Calculated properties

When Ga in Cmcm ((001) surface orientation, [100] transport direction, no grain boundaries, purely diffuse surface scattering) is calculated with r2SCAN + a Boltzmann size-effect model (remark: not checked against measurements; the lattice has imaginary phonons at 295 K in one or more functionals), the resistivity of a 5 nm wide square wire at 295 K is 23.7 μΩ-cm, the resistivity of a 10 nm wide square wire at 295 K is 18.2 μΩ-cm and the resistivity of a 20 nm wide square wire at 295 K is 15.3 μΩ-cm. We ran r2SCAN + a Boltzmann size-effect model on MoPt in Pmma ((111) surface orientation, [1-10] transport direction, no grain boundaries, purely diffuse surface scattering) (remark: not checked against measurements; its bulk resistivity comes from a calculation that missed its lab check) and found that its resistivity of a 5 nm wide square wire at 295 K is 32.4 μΩ-cm, its resistivity of a 10 nm wide square wire at 295 K is 23.7 μΩ-cm and its resistivity of a 20 nm wide square wire at 295 K is 19.3 μΩ-cm. When Sm-type Li (single-crystalline, specularity parameter p = 0, average over crystal orientations) is calculated with r2SCAN + a Boltzmann size-effect model (remark: not checked against measurements), the resistivity of a 5 nm wide square wire at 295 K is 28.5 μΩ-cm, the resistivity of a 10 nm wide square wire at 295 K is 18.7 μΩ-cm, the resistivity of a 20 nm wide square wire at 295 K is 13.7 μΩ-cm and the resistivity of a 50 nm wide square wire at 295 K is 10.8 μΩ-cm. We ran r2SCAN + a Boltzmann size-effect model on Pd2Be in I4/mmm ((100) surface orientation, [010] transport direction, no grain boundaries, purely diffuse surface scattering) (remark: not checked against measurements; its bulk resistivity comes from a calculation that missed its lab check) and found that its resistivity of a 5 nm wide square wire at 295 K is 15.0 μΩ-cm, its resistivity of a 10 nm wide square wire at 295 K is 9.12 μΩ-cm and its resistivity of a 20 nm wide square wire at 295 K is 6.03 μΩ-cm. When ScGe in Cmcm (averaged over orientations, single crystal with fully diffuse surfaces) is calculated with r2SCAN + a Boltzmann size-effect model (remark: not checked against measurements; its bulk resistivity comes from a calculation that missed its lab check), the resistivity of a 5 nm wide square wire at 295 K is 104 μΩ-cm, the resistivity of a 10 nm wide square wire at 295 K is 68.9 μΩ-cm, the resistivity of a 20 nm wide square wire at 295 K is 51.5 μΩ-cm and the resistivity of a 50 nm wide square wire at 295 K is 41.7 μΩ-cm. When Cu2TiAl in Fm-3m ((001) surface orientation, [110] transport direction, no grain boundaries, purely diffuse surface scattering) is calculated with r2SCAN + a Boltzmann size-effect model (remark: not checked against measurements; its bulk resistivity comes from a calculation that missed its lab check), the resistivity of a 5 nm wide square wire at 295 K is 40.2 μΩ-cm, the resistivity of a 10 nm wide square wire at 295 K is 27.0 μΩ-cm and the resistivity of a 20 nm wide square wire at 295 K is 20.7 μΩ-cm. We ran r2SCAN + a Boltzmann size-effect model on fcc Ca in Fm-3m ((111) top surface, current in that plane and perpendicular to [10-1], single crystal with fully diffuse surfaces) (remark: not checked against measurements) and found that its resistivity of a 5 nm wide square wire at 295 K is 28.6 μΩ-cm, its resistivity of a 10 nm wide square wire at 295 K is 17.6 μΩ-cm and its resistivity of a 20 nm wide square wire at 295 K is 11.8 μΩ-cm. We ran r2SCAN + a Boltzmann size-effect model on LiIr in P-6m2 (monocrystalline with (10-10) top facet, current flow in the plane of that facet and normal to [-12-10], zero surface specularity) (remark: not checked against measurements; its bulk resistivity comes from a calculation that missed its lab check) and found that its resistivity of a 5 nm wide square wire at 295 K is 5040 μΩ-cm, its resistivity of a 10 nm wide square wire at 295 K is 3040 μΩ-cm and its resistivity of a 20 nm wide square wire at 295 K is 2070 μΩ-cm. We ran RPBE + a Boltzmann size-effect model on YNi2Si2 in I4/mmm (single-crystalline, specularity parameter p = 0, average over crystal orientations) (remark: not checked against measurements; its bulk resistivity comes from a calculation that missed its lab check) and found that its resistivity of a 5 nm wide square wire at 295 K is 41.1 μΩ-cm, its resistivity of a 10 nm wide square wire at 295 K is 29.8 μΩ-cm, its resistivity of a 20 nm wide square wire at 295 K is 24.0 μΩ-cm and its resistivity of a 50 nm wide square wire at 295 K is 20.7 μΩ-cm. We ran r2SCAN + a Boltzmann size-effect model on LaPt in Cmcm ((100) top surface, current in that plane and perpendicular to [001], single crystal with fully diffuse surfaces) (remark: not checked against measurements; its bulk resistivity comes from a calculation that missed its lab check) and found that its resistivity of a 5 nm wide square wire at 295 K is 59.7 μΩ-cm, its resistivity of a 10 nm wide square wire at 295 K is 41.5 μΩ-cm and its resistivity of a 20 nm wide square wire at 295 K is 32.7 μΩ-cm. We ran r2SCAN + a Boltzmann size-effect model on θ-CuAl2 in I4/mcm ((111) top surface, current along [10-1], single crystal with fully diffuse surfaces) (remark: not checked against measurements; its bulk resistivity comes from a calculation that missed its lab check) and found that its resistivity of a 5 nm wide square wire at 295 K is 20.7 μΩ-cm, its resistivity of a 10 nm wide square wire at 295 K is 12.9 μΩ-cm and its resistivity of a 20 nm wide square wire at 295 K is 9.06 μΩ-cm. When Rh2Si in Pnma ((011) surface orientation, [100] transport direction, no grain boundaries, purely diffuse surface scattering) is calculated with r2SCAN + a Boltzmann size-effect model (remark: not checked against measurements; its bulk resistivity comes from a calculation that missed its lab check), the resistivity of a 5 nm wide square wire at 295 K is 91.8 μΩ-cm, the resistivity of a 10 nm wide square wire at 295 K is 75.7 μΩ-cm and the resistivity of a 20 nm wide square wire at 295 K is 67.7 μΩ-cm. We ran r2SCAN + a Boltzmann size-effect model on MgIn3 in Pm-3m ((111) surface orientation, [10-1] transport direction, no grain boundaries, purely diffuse surface scattering) (remark: not checked against measurements; its bulk resistivity comes from a calculation that missed its lab check) and found that its resistivity of a 5 nm wide square wire at 295 K is 25.0 μΩ-cm, its resistivity of a 10 nm wide square wire at 295 K is 16.7 μΩ-cm and its resistivity of a 20 nm wide square wire at 295 K is 12.3 μΩ-cm. When Pt5AgSi in P4/mmm (monocrystalline with (101) top facet, current flow in the plane of that facet and normal to [010], zero surface specularity) is calculated with r2SCAN + a Boltzmann size-effect model (remark: not checked against measurements; its bulk resistivity comes from a calculation that missed its lab check), the resistivity of a 5 nm wide square wire at 295 K is 30.7 μΩ-cm, the resistivity of a 10 nm wide square wire at 295 K is 22.8 μΩ-cm and the resistivity of a 20 nm wide square wire at 295 K is 18.6 μΩ-cm. When Ni5Al3 in Cmmm ((001) top surface, in-plane current perpendicular to [110], single crystal, fully diffuse surfaces, setting with a < b) is calculated with r2SCAN + a Boltzmann size-effect model (remark: not checked against measurements; its bulk resistivity comes from a calculation that missed its lab check), the resistivity of a 5 nm wide square wire at 295 K is 41.2 μΩ-cm, the resistivity of a 10 nm wide square wire at 295 K is 27.6 μΩ-cm and the resistivity of a 20 nm wide square wire at 295 K is 20.7 μΩ-cm. We ran r2SCAN + a Boltzmann size-effect model on Cu3Sn in P63/mmc (averaged over orientations, single crystal with fully diffuse surfaces) (remark: not checked against measurements; its bulk resistivity comes from a calculation that missed its lab check) and found that its resistivity of a 5 nm wide square wire at 295 K is 26.5 μΩ-cm, its resistivity of a 10 nm wide square wire at 295 K is 16.8 μΩ-cm, its resistivity of a 20 nm wide square wire at 295 K is 11.8 μΩ-cm and its resistivity of a 50 nm wide square wire at 295 K is 8.89 μΩ-cm. We ran r2SCAN + a Boltzmann size-effect model on L12 Cu3Au in Pm-3m (monocrystalline with (111) top facet, current flow in the plane of that facet and normal to [10-1], zero surface specularity) (remark: not checked against measurements; its bulk resistivity comes from a calculation that missed its lab check) and found that its resistivity of a 5 nm wide square wire at 295 K is 21.6 μΩ-cm, its resistivity of a 10 nm wide square wire at 295 K is 12.4 μΩ-cm and its resistivity of a 20 nm wide square wire at 295 K is 7.75 μΩ-cm. We ran r2SCAN + a Boltzmann size-effect model on D019 Al3Y (monocrystalline with (10-10) top facet, current flow in the plane of that facet and normal to [0001], zero surface specularity) (remark: not checked against measurements; its bulk resistivity comes from a calculation that missed its lab check) and found that its resistivity of a 5 nm wide square wire at 295 K is 75.2 μΩ-cm, its resistivity of a 10 nm wide square wire at 295 K is 48.6 μΩ-cm and its resistivity of a 20 nm wide square wire at 295 K is 35.1 μΩ-cm. We ran r2SCAN + a Boltzmann size-effect model on Ta2N in P-3m1 (monocrystalline with (10-11) top facet, current flow in the plane of that facet and normal to [-12-10], zero surface specularity) (remark: not checked against measurements; its bulk resistivity comes from a calculation that missed its lab check) and found that its resistivity of a 5 nm wide square wire at 295 K is 27.8 μΩ-cm, its resistivity of a 10 nm wide square wire at 295 K is 21.2 μΩ-cm and its resistivity of a 20 nm wide square wire at 295 K is 17.9 μΩ-cm. We ran PBEsol + a Boltzmann size-effect model on LuRu in Pm-3m (single-crystalline, specularity parameter p = 0, average over crystal orientations) (remark: not checked against measurements; its bulk resistivity comes from a calculation that missed its lab check) and found that its resistivity of a 5 nm wide square wire at 295 K is 23.4 μΩ-cm, its resistivity of a 10 nm wide square wire at 295 K is 16.2 μΩ-cm, its resistivity of a 20 nm wide square wire at 295 K is 12.5 μΩ-cm and its resistivity of a 50 nm wide square wire at 295 K is 10.4 μΩ-cm. When Zr4Al3 in P6/mmm ((11-20) top surface, current along [0001], single crystal with fully diffuse surfaces) is calculated with r2SCAN + a Boltzmann size-effect model (remark: not checked against measurements; its bulk resistivity comes from a calculation that missed its lab check), the resistivity of a 5 nm wide square wire at 295 K is 20.8 μΩ-cm, the resistivity of a 10 nm wide square wire at 295 K is 18.0 μΩ-cm and the resistivity of a 20 nm wide square wire at 295 K is 16.4 μΩ-cm. We ran r2SCAN+SOC + a Boltzmann size-effect model on Heusler Pd2ScAl (single-crystalline, specularity parameter p = 0, average over crystal orientations) (remark: not checked against measurements; its bulk resistivity comes from a calculation that missed its lab check; the lattice has imaginary phonons at 295 K in one or more functionals) and found that its resistivity of a 5 nm wide square wire at 295 K is 43.3 μΩ-cm, its resistivity of a 10 nm wide square wire at 295 K is 32.1 μΩ-cm, its resistivity of a 20 nm wide square wire at 295 K is 26.6 μΩ-cm and its resistivity of a 50 nm wide square wire at 295 K is 23.5 μΩ-cm. We ran r2SCAN+SOC + a Boltzmann size-effect model on B2 ScAg in Pm-3m (averaged over orientations, single crystal with fully diffuse surfaces) (remark: not checked against measurements; its bulk resistivity comes from a calculation that missed its lab check) and found that its resistivity of a 5 nm wide square wire at 295 K is 40.3 μΩ-cm, its resistivity of a 10 nm wide square wire at 295 K is 29.6 μΩ-cm, its resistivity of a 20 nm wide square wire at 295 K is 24.6 μΩ-cm and its resistivity of a 50 nm wide square wire at 295 K is 21.8 μΩ-cm. We ran r2SCAN + a Boltzmann size-effect model on Ti2Rh in I4/mmm ((100) surface orientation, [010] transport direction, no grain boundaries, purely diffuse surface scattering) (remark: not checked against measurements; its bulk resistivity comes from a calculation that missed its lab check) and found that its resistivity of a 5 nm wide square wire at 295 K is 38.0 μΩ-cm, its resistivity of a 10 nm wide square wire at 295 K is 22.8 μΩ-cm and its resistivity of a 20 nm wide square wire at 295 K is 15.2 μΩ-cm. We ran r2SCAN + a Boltzmann size-effect model on LaOs2Si2 in I4/mmm (single-crystalline, specularity parameter p = 0, average over crystal orientations) (remark: not checked against measurements; its bulk resistivity comes from a calculation that missed its lab check) and found that its resistivity of a 5 nm wide square wire at 295 K is 59.8 μΩ-cm, its resistivity of a 10 nm wide square wire at 295 K is 40.3 μΩ-cm, its resistivity of a 20 nm wide square wire at 295 K is 30.5 μΩ-cm and its resistivity of a 50 nm wide square wire at 295 K is 25.0 μΩ-cm. When LiIrIn2 in Fm-3m (monocrystalline with (111) top facet, current flow in the plane of that facet and normal to [10-1], zero surface specularity) is calculated with r2SCAN + a Boltzmann size-effect model (remark: not checked against measurements; its bulk resistivity comes from a calculation that missed its lab check), the resistivity of a 5 nm wide square wire at 295 K is 27.8 μΩ-cm, the resistivity of a 10 nm wide square wire at 295 K is 18.2 μΩ-cm and the resistivity of a 20 nm wide square wire at 295 K is 13.4 μΩ-cm. We ran RPBE + a Boltzmann size-effect model on Pd5AgP in P4/mmm (single-crystalline, specularity parameter p = 0, average over crystal orientations) (remark: not checked against measurements; its bulk resistivity comes from a calculation that missed its lab check) and found that its resistivity of a 5 nm wide square wire at 295 K is 38.4 μΩ-cm, its resistivity of a 10 nm wide square wire at 295 K is 24.7 μΩ-cm, its resistivity of a 20 nm wide square wire at 295 K is 17.8 μΩ-cm and its resistivity of a 50 nm wide square wire at 295 K is 13.7 μΩ-cm. We ran PBEsol + a Boltzmann size-effect model on B19 MoRh in Pmma (monocrystalline with (111) top facet, current flow in the plane of that facet and normal to [1-10], zero surface specularity) (remark: not checked against measurements; its bulk resistivity comes from a calculation that missed its lab check; the lattice has imaginary phonons at 295 K in one or more functionals) and found that its resistivity of a 5 nm wide square wire at 295 K is 24.5 μΩ-cm, its resistivity of a 10 nm wide square wire at 295 K is 17.6 μΩ-cm and its resistivity of a 20 nm wide square wire at 295 K is 14.1 μΩ-cm. We ran r2SCAN + a Boltzmann size-effect model on Ni2Si in Pnma ((110) surface orientation, [1-10] transport direction, no grain boundaries, purely diffuse surface scattering) (remark: not checked against measurements; its bulk resistivity comes from a calculation that missed its lab check) and found that its resistivity of a 5 nm wide square wire at 295 K is 39.0 μΩ-cm, its resistivity of a 10 nm wide square wire at 295 K is 27.7 μΩ-cm and its resistivity of a 20 nm wide square wire at 295 K is 22.1 μΩ-cm. We ran r2SCAN + a Boltzmann size-effect model on TiNi2Cu in Pmmn ((011) top surface, in-plane current perpendicular to [100], single crystal, fully diffuse surfaces, setting with a < b) (remark: not checked against measurements; its bulk resistivity comes from a calculation that missed its lab check) and found that its resistivity of a 5 nm wide square wire at 295 K is 55.1 μΩ-cm, its resistivity of a 10 nm wide square wire at 295 K is 36.8 μΩ-cm and its resistivity of a 20 nm wide square wire at 295 K is 27.5 μΩ-cm. When C54-TiSi2 (top-surface normal (100), J ∥ [011], single crystal, p = 0, cell setting a < b < c) is calculated with r2SCAN + a Boltzmann size-effect model (remark: not checked against measurements; its bulk resistivity comes from a calculation that missed its lab check), the resistivity of a 5 nm wide square wire at 295 K is 43.4 μΩ-cm, the resistivity of a 10 nm wide square wire at 295 K is 27.2 μΩ-cm and the resistivity of a 20 nm wide square wire at 295 K is 19.0 μΩ-cm. We ran RPBE + a Boltzmann size-effect model on PtCd in P4/mmm (single-crystalline, specularity parameter p = 0, average over crystal orientations) (remark: not checked against measurements; its bulk resistivity comes from a calculation that missed its lab check) and found that its resistivity of a 5 nm wide square wire at 295 K is 28.1 μΩ-cm, its resistivity of a 10 nm wide square wire at 295 K is 16.6 μΩ-cm, its resistivity of a 20 nm wide square wire at 295 K is 10.7 μΩ-cm and its resistivity of a 50 nm wide square wire at 295 K is 7.02 μΩ-cm.